DFT results

formula  space group  case  functional  calculated electronic band gap [eV]
rhombohedral HfLi$_{8}$O$_{6}$  R-3  uniaxial strain ε = +3% along [0001]  HSE06@PBE  7.0